Calculated properties

compound	symmetry	functional	result
TaRh6Zn5	Cmmm	DFT (r2SCAN)	plasma frequency 4.12 eV; vF,rms 4.98 ×10⁵ m/s; interconnect figure of merit ρλ 15.7 ×10⁻¹⁶ Ω m²; ωp,min 3.69 eV; largest intraband plasma frequency 4.87 eV; resistivity × MFP along the best axis 12.1 ×10⁻¹⁶ Ω m²
Y2PtSn2	C2/m	DFT (r2SCAN)	heat of formation -1.02 eV/atom